Calculated properties

CaIn/a-ZrO2 stack | r²SCAN (remark: a learned potential made the glass) | work function of the metal surface exposed by separating the interface 2.802 eV | work of separation W_sep without relaxation 2.680 J/m2
crystalline Ta3Tc on amorphous ZrO2 with 2 O/nm² between them | r²SCAN (remark: a learned potential made the glass) | work function of the metal surface exposed by separating the interface 4.838 eV | work of separation W_sep without relaxation 3.382 J/m2